How well do first-principles methods describe wolframite-type NaScW2O8?

Density. Calculations give 6.43 g/cm³ with r2SCAN. In the lab it is 6.34 g/cm³ (single crystal).